First-principles data

hybrid DFT (HSE06) run on W6Si3C2N (No. 3), (001)-plane biaxial strain: +1% finished: cell volume per atom = 13.0 Å3/atom
Stillinger-Weber (force field) run on Hg6STe5 (No. 156) finished: cell volume per atom = 32.1 Å3/atom
DFT (r2SCAN) run on NiPtAl2 (P4/mmm), +4.5% shear strain between [100] and [001] finished: mean nearest-neighbour distance = 2.528 Å, shortest Ni nearest-neighbour distance = 2.528 Å, largest Ni–ligand distance in the first coordination shell = 3.204 Å
CHGNet 0.3.0 (machine-learned potential) run on rock-salt SnSe (Fm-3m), +2.25% biaxial strain in the (111) plane finished: strain energy = 0.598 meV per atom, mean biaxial stress (tension positive) = 0.118 GPa
r²SCAN+rVV10 run on GeSc2Se4, 2D sheet (remark: doubtful) finished: electron affinity (EA) = 4.99 eV
DFT (PBEsol) run on Ru-Co compound RuCo (No. 51), using the RuIr cell parameters finished: net magnetic moment μ = 0.64 μB per atom
DFT (PBEsol) run on Fe-Co-Pd compound FeCo4Pd (No. 191) finished: net magnetic moment μ = 1.61 μB per atom
LDA+U run on europium copper hydride (Eu2CuH6) (No. 164) finished: net magnetic moment μ = 1.53 μB per atom